1. electron-impact polar dissociation of Ag(C₂H₄) gas to Ag⁻ + C₂H₄⁺: r2SCAN-D4//ωB97X-D3(BJ) (remark: not checked against measurements) thermodynamic threshold energy at 0 K 9.13 eV
2. dissociative attachment of a free electron to an isolated TeH molecule to form Te⁻ and H: PBE0-D3(BJ)//ωB97X-D3(BJ) (remark: not checked against measurements) thermodynamic threshold energy at 0 K 0.80 eV